DFT results

formula & system & method & remark & result \\
\hline
amorphous Ga-Zn oxide (Ga:Zn = 1:2) & Zn atom (bonded to 4 O; 3.60 Å from the defect) at an O vacancy holding two H (charge 0; as two H on metals; the missing O was bonded to 1 Ga and 3 Zn; nearest metals Ga at 1.8 Å, Zn at 2.1 Å, Zn at 2.2 Å, Zn at 3.1 Å and Zn at 3.2 Å) & HSE06 on r2SCAN geometries & such values missed their lab check; a learned potential made the glass; includes a lasting rearrangement of the glass & quadrupole coupling C_Q of ⁶⁷Zn -17.7 MHz \\
amorphous ternary oxide containing indium and zinc in a mole ratio of 1 to 5 & Zn atom (bonded to 4 O at 1.90 to 2.20 Å), quenched sample no. 5, free of defects & r2SCAN with semicore states & such values missed their lab check; a learned potential made the glass; the sign means little, as η is near 1 & quadrupole coupling C_Q of ⁶⁷Zn -26.1 MHz \\
amorphous ternary oxide containing gallium and zinc in a mole ratio of 1 to 1 & Zn atom (bonded to 4 O; 3.68 Å from the defect) at an O vacancy (charge 0; the missing O was bonded to 3 Ga; nearest metals Ga at 1.6 Å, Ga at 1.7 Å, Ga at 2.4 Å, Zn at 3.0 Å and Zn at 3.4 Å) & r2SCAN & such values missed their lab check; a learned potential made the glass; the sign means little, as η is near 1 & quadrupole coupling C_Q of ⁶⁷Zn 28.4 MHz; field-gradient asymmetry η 0.95 \\
amorphous In-Zn oxide (In:Zn = 1:2) & Zn atom (neighbours O at 1.89, 1.96 and 2.02 Å; H at 1.68 Å; nearest metal Zn at 2.73 Å; 1.68 Å from the defect) at an O vacancy holding one H (charge +1; as H on metal; the missing O was bonded to 1 In and 3 Zn; nearest metals Zn at 1.7 Å, In at 1.9 Å, Zn at 2.2 Å, Zn at 2.7 Å and In at 3.3 Å) & HSE06 on r2SCAN geometries & such values missed their lab check; a learned potential made the glass & quadrupole coupling C_Q of ⁶⁷Zn -23.3 MHz; field-gradient asymmetry η 0.43 \\
amorphous ternary oxide containing gallium and zinc in a mole ratio of 1 to 5 & Zn atom (bonded to 4 O; 3.04 Å from the defect) at interstitial H (charge -1; as H on metal; nearest metals Zn at 1.6 Å, Zn at 1.8 Å, Zn at 3.0 Å, Zn at 3.0 Å and Zn at 3.2 Å) & r2SCAN & such values missed their lab check; a learned potential made the glass; usually not the lowest form at this charge & quadrupole coupling C_Q of ⁶⁷Zn 32.7 MHz; field-gradient asymmetry η 0.53 \\